Simulation summary

- Au3SnBi3, (10-11)-oriented slab, about 14 Å thick (on the ordered crystal's own axes), with Pb for the outermost Bi: r²SCAN density of states N(E) averaged over approximately EF ± 0.2 eV 0.340 states/eV per atom
- tetragonal Ru2CoNiAl4(100) slab (I4/mmm), 8.3 Å film: SevenNet-l3i5 (machine-learned potential) surface energy γ 1.91 J m-2